Q: What does GGA-PBEsol give for NiPtV (Pmmm) (-1.5% biaxial strain in the (001) plane)?
A: The density of states within about 0.2 eV of the Fermi level is 0.763 states/eV per atom, the energy relative to the unstrained cell is 8.781 meV/atom and the mean in-plane stress, positive in tension is -7.524 GPa.

Task: estimate the DFT-LDA result for CGe5Si2 (P3m1).
Answer: density of states within about 0.2 eV of the Fermi level 0.083 states/eV per atom

Task: estimate the GGA-PBE result for N2TaW (P-6m2).
Answer: density of states within about 0.2 eV of the Fermi level 0.419 states/eV per atom and mean Fermi velocity 5.576 10⁵ m/s

Q: What does LAK give for PbSiSn (C2/m)?
A: The density of states within about 0.2 eV of the Fermi level is 0.332 states/eV per atom.

Task: estimate the GGA-PBEsol result for HfN (Fm-3m) (on the lattice of NbN).
Answer: density of states within about 0.2 eV of the Fermi level 0.273 states/eV per atom

Q: What does GGA-PBE give for Au (Fm-3m)?
A: The density of states within about 0.2 eV of the Fermi level is 0.293 states/eV per atom, the mean Fermi velocity is 13.24 10⁵ m/s, the shear modulus (Hill average) is 19.49 GPa, the Young's modulus (Hill average) is 55.87 GPa, the elastic constant C11 is 154.7 GPa and the elastic constant C12 is 132.2 GPa.
As measured, it has a shear modulus of 28.5 GPa (polycrystal, hard-drawn), a Young's modulus of 78 GPa (isotropic), a C11 of 186 GPa (single crystal, 298 K, adiabatic) and a C12 of 157 GPa (fcc).

Task: estimate the SCAN result for CdPtSi (F-43m).
Answer: density of states within about 0.2 eV of the Fermi level 0.401 states/eV per atom and mean Fermi velocity 10.03 10⁵ m/s

Q: What does MS2 give for PtNi3SiGe3 (Pm) (-1.6% biaxial strain in the (001) plane)?
A: The density of states within about 0.2 eV of the Fermi level is 0.329 states/eV per atom.